Computed values

crystal & case & theory & remark & log10 of the reaction probability per collision from the gas (300 °C, if the layer doesn't block it) \\
\hline
the reaction Mo(N(CH3)2)4* → Mo(CH3NCH2)(N(CH3)2)3* + H* on Mo(110) precovered with 9.1 C per nm² & 1.75 nm² cell & harmonic transition-state theory on optB88-vdW//rev-vdW-DF2 & the same calculation in rev-vdW-DF2 missed its lab check on clean surfaces' barriers; the layer has a lower arrangement that the search missed; the surface itself rearranges; counts from the reactant's rearranged layer; may include a further rebuilding of the surface & 0.0 \\